Calculated properties

crystal; symmetry; method; ΔE for F₂ release [eV per molecule]; first-step weight loss due to F₂ release [%]
CrF₃; R3̄c, no. 167; r2SCAN+U; 8.12; 52.3
EuAgF4; I41/amd; DFT-r2SCAN; 4.23; 1.7
Cs₂AgF₆; I4/mmm, no. 139; DFT-r2SCAN; 1.58; 3.9
Ag₃Mg₄F₁₂; Im3̄, no. 204; DFT-r2SCAN; 3.26; 2.9